Calculated properties

Sn5Sb4Se (space group I4/mmm, no. 139)
functional: r²SCAN+rVV10
colour CIELAB (L*): 91
colour CIELAB (a*): 0.00
colour CIELAB (b*): 0.00
colour CIELAB (C*): 0.00

Co5PdPt2 (space group I4/mmm, no. 139)
functional: r²SCAN
colour CIELAB (L*): 85
colour CIELAB (a*): -1
colour CIELAB (b*): 2
colour CIELAB (C*): 2